AlCrB2O6 (space group R-3), temperature: 300 by r2SCAN+U => four-phonon contribution to the total scattering rate of heat-carrying phonons at 300 K (BTE, r2SCAN+U) 2.3 %, thermal-conductivity-weighted median phonon mean free path Λ_50 at 300 K (Boltzmann transport, r2SCAN with Hubbard U) 58.7 nm
NiMg4O5 (space group R-3m), temperature: 300 by r2SCAN+U => four-phonon contribution to the total scattering rate of heat-carrying phonons at 300 K (BTE, r2SCAN+U) 8.1 %, thermal-conductivity-weighted median phonon mean free path Λ_50 at 300 K (Boltzmann transport, r2SCAN with Hubbard U) 18.0 nm